Simulation summary

Calculations on the (11-20) hexagonal K<sub>2</sub>SiF<sub>6</sub> surface (P6<sub>3</sub>mc) (terminated by 2 F over K<sub>2</sub>SiF<sub>2</sub>, from the bulk band edges) with DFT-r2SCAN yield an electron affinity of 0.40 eV.
Calculations on a lithium-on-praseodymium antisite defect (Li<sub>Pr</sub>) in LiPrO<sub>2</sub> (P2<sub>1</sub>/c) with r2SCAN with HSE06 band edges (remark: further charges may be stable) yield an emission width at 300 K (electron capture at charge -1) of 0.65 eV.
Calculations on TaS<sub>3</sub> (P2<sub>1</sub>/m) with r2SCAN+rVV10 yield an exfoliation energy of 27.5 meV/Å², an exfoliation energy of 57 meV/atom, a layer states at Fermi level of 0.24 per eV per atom, a layer work function of 4.96 eV and a layer thickness between outermost nuclei of 5.73 Å.
With DFT-r2SCAN, we obtain for a defect pair of interstitial hydrogen and a nitrogen-on-carbon substitution (H<sub>i</sub>–N<sub>C</sub>) in 4H-SiC (P6<sub>3</sub>mc) a transition level above valence band (+2/0) of 0.76 eV.
Calculations on the (100) BaPd<sub>2</sub>P<sub>2</sub> surface (P4/mmm) (terminated by BaPd over PdP<sub>2</sub> and, on the other side, terminated by PdP<sub>2</sub> over BaPd) with DFT-r2SCAN yield a mean surface energy of 1.18 J/m² and a mean tensile surface stress averaged over directions of 0.5 N/m.
With DFT-HSE06, we obtain for the (10-14) face of ecandrewsite (ZnTiO<sub>3</sub>) (terminated by O over 2 O, from the bulk band edges) an electron affinity of 3.58 eV.
With DFT-HSE06, we obtain for a defect pair of a scandium-on-gallium substitution and a beryllium-on-gallium substitution (Sc<sub>Ga</sub>–Be<sub>Ga</sub>) in wurtzite GaN (P6<sub>3</sub>mc) (remark: shallow levels aren't counted) a highest stable charge of 0 e and a lowest stable charge of -1 e.
With DFT-HSE06, we obtain for a potassium-on-thallium antisite defect (K<sub>Tl</sub>) in KTlO<sub>2</sub> (R-3m) (remark: further charges may be stable) a transition level above valence band (-1/-2) of 1.04 eV and a transition level below conduction band (-1/-2) of 1.04 eV.
With DFT-HSE06, we obtain for a lithium-on-strontium substitution (Li<sub>Sr</sub>) in Sr<sub>2</sub>B<sub>5</sub>O<sub>9</sub>(OH)·H<sub>2</sub>O (P1) (site 1a: 0.0 0.81 0.48) (remark: further charges may be stable) a transition level above valence band (0/-1) of 1.13 eV and a transition level below conduction band (0/-1) of 5.82 eV.
With DFT-r2SCAN, we obtain for a defect pair of a titanium-on-hafnium substitution and a strontium-on-hafnium substitution (Ti<sub>Hf</sub>–Sr<sub>Hf</sub>) in baddeleyite-type HfO<sub>2</sub> a metastable transition level above valence band (-1/-2) of 0.61 eV.
Calculations on the (010) ordered Ga<sub>0.5</sub>Al<sub>0.5</sub>N surface (Pmc2<sub>1</sub>) (terminated by GaN over AlN, from the bulk band edges) with DFT-HSE06 yield an electron affinity of 2.28 eV.
With DFT-HSE06, we obtain for a defect pair of a nitrogen-on-oxygen substitution and a boron-on-magnesium substitution (N<sub>O</sub>–B<sub>Mg</sub>) in B1 MgO (remark: B_Mg–N_O(+4) has rearranged away from the named sites; B_Mg–N_O(+4) may not be converged; shallow levels aren't counted) a highest stable charge of 4 e.
Calculations on the (110) Cs<sub>2</sub>SiAs<sub>2</sub> surface (Ibam) (terminated by Cs over As, from the bulk band edges) with DFT-HSE06 (remark: The ionisation energy lies outside the usual range, so it may be wrong) yield an electron affinity of 0.00 eV.
With r2SCAN with HSE06 band edges, we obtain for a copper-site vacancy (V<sub>Cu</sub>) in Y<sub>3</sub>Cu<sub>3</sub>Sb<sub>4</sub> (I-43d) a transition level above valence band (0/-1) of 0.01 eV and a transition level below conduction band (0/-1) of 0.61 eV.
With DFT-HSE06, we obtain for a holmium-on-zinc substitution (Ho<sub>Zn</sub>) in 15R-ZnS (site 3a: 0 0 0.4) (remark: further charges may be stable; 4f levels left out) a transition level above valence band (+1/0) of 3.38 eV and a transition level below conduction band (+1/0) of 0.04 eV.
Calculations on a defect pair of a sulfur-on-oxygen substitution and a magnesium-on-gallium substitution (S<sub>O</sub>–Mg<sub>Ga</sub>) in β-Ga<sub>2</sub>O<sub>3</sub> (C2/m) with DFT-r2SCAN yield a transition level above valence band (+3/+1) of 0.79 eV and a transition level above valence band (+1/-1) of 1.12 eV.